DFT results

formula	symmetry	case	theory	electron affinity [eV]
Mg₂Cd₃SSe₄	R3m, rhombohedral	(112̄0) face, 4.2 Å thick film	TASK	2.50
Hf₂SnSe₆	-	neutral point defect Hf_Sn in a sheet, 36-atom host supercell	DFT (r2SCAN)	5.55
ScInS₃	Cmc2₁, orthorhombic	two-dimensional crystal, 2-layer stack	HISS	4.06
hexalithium uranate (Li₆UO₆)	R3̄m, rhombohedral	(101̄1) face, 5.2 Å thick film	hybrid DFT (HSE06)	1.52
AuAlS₂	C2/c, monoclinic	(001) face, 11.7 Å thick film	rev-vdW-DF2	4.13
SnPtO₄	I4₁md, tetragonal	(110) face, 11.6 Å thick film	hybrid DFT (HSE06)	6.09
B₄NP₂As	Cm, monoclinic	(010) face, 6.1 Å thick film	DFT (LDA)	4.70
Ga₅N₂P₂As	Imm2, orthorhombic	(100) face, 7.3 Å thick film	hybrid DFT (HSE06)	3.88
HgBiAs	P3m1, trigonal	(112̄0) face, 4.1 Å thick film	DFT-PBEsol	3.84
Rb₅Au₃O₂	Pbam, orthorhombic	(100) face, 11.0 Å thick film	AM05	1.66
Ba₃Lu₂O₆	I4/mmm, tetragonal	(101) face, 8.4 Å thick film	HISS+SOC	1.05
BeCdSe₂	Pmn2₁, orthorhombic	(100) face, 7.8 Å thick film	r²SCAN+SOC	3.54